monoclinic Mg3FeO4 (magnesium iron oxide) (space group P21/m) by r2SCAN+U => one-dimensional rms displacement of Mg atoms at 0 K 0.047 angstrom, one-dimensional rms displacement of Fe atoms at 0 K 0.041 angstrom, one-dimensional rms displacement of O atoms at 0 K 0.052 angstrom